DFT results

At the r2SCAN meta-GGA level, a Ru dopant on a Si site (Ru_Si) in zircon-type ZrSiO4 shows a nearest-neighbor Ru-O distance (charge state +3) of 1.72 Å, an off-center displacement of Ru (charge state +3) of 0.20 Å, a nearest-neighbor Ru-O distance (charge state +2) of 1.75 Å, an off-center displacement of Ru (charge state +2) of 0.23 Å, a nearest-neighbor Ru-O distance (charge state -2) of 1.95 Å and an off-center displacement of Ru (charge state -2) of 0.01 Å.